Simulation summary

Crystal  Case  Method  Remark  min E_seg vs. substitutional solute in bulk Rh (E_seg < 0: segregation favored) [eV]
P at the fcc Rh Σ5 (310)[001] symmetric tilt GB  1 solute atom per 0.91 nm²  RPBE  the same calculation in r2SCAN missed its lab check  -1.73